Calculated properties

Within DFT-HSE06, Hf1 O4 Si1 [F-43m] is found to have a calculated band gap of 6.32 eV. Experiment gives Hf1 O4 Si1 (amorphous) a band gap of 6.0 eV.
ordered SnSe1.25S0.75 [Cm] was studied in PET-MAD-S 1.6 (machine-learned potential), where its volume equals 25.7 Å³ per atom.